Calculated properties

Compound; System; Functional; Remark; Result
clean (110) surface of molybdenum; "reaction GaCl3 → GaCl2* + Cl* at a full inhibitor layer of aniline (bound by aniline → C6H6N* + ½ H2; 2.6 per nm²), 1.54 nm² supercell"; rev-vdW-DF2//r2SCAN+rVV10; "not checked against measurements; the inhibitors move aside, over an unknown barrier"; ΔEr for forming the adsorbed products from the non-interacting reactants -0.96 eV
the reaction cyclo[C(CHCH)CCCHCH]* + O* → cyclo[C(CHC)CCCHCH]* + OH* on Ru(10-15); -; RPBE//rev-vdW-DF2; not checked against measurements; ΔEr (each adsorbed species calculated separately) 0.01 eV
the reaction CH3NHCHCH2* → CH3NHCCH2* + H* on Rh(111); -; optB88-vdW//rev-vdW-DF2; not checked against measurements; ΔEr (each adsorbed species calculated separately) 0.09 eV
Ir(CH2CHCH2)(CO)2* fragmentation step giving Ir(CH2CHCH2)(CO)* + CO* on an Ir(111) slab; -; rev-vdW-DF2; this method puts whole depositions too far uphill; ΔEr (each adsorbed species calculated separately) -0.30 eV